Simulation summary

We ran r²SCAN on the (100) surface of HfZrNb2Sn2 (I4mm) (6.0 Å film) and found that its surface energy is 2.03 J/m².
We ran GAM on rock-salt calcium monotelluride and found that its polycrystalline P-wave velocity is 3.883 km/s, its S-wave velocity of the polycrystalline material is 2.290 km/s and its elastic Debye temperature θ$_{D}$ is 232.4 K.